DFT-PBEsol predicts that TiWN2 (P-6m2) (on the lattice of HfWN2) has a mean distance to the nearest neighbour of 2.201 Å and a mean distance from the Ti site to its 6 nearest neighbours of 2.295 Å.
DFT-PBEsol predicts that TaSb2 (C2/m) (on the lattice of TaAs2) has a mean distance to the nearest neighbour of 2.614 Å and a mean distance from the Sb site to its first shell of neighbours of 2.703 Å.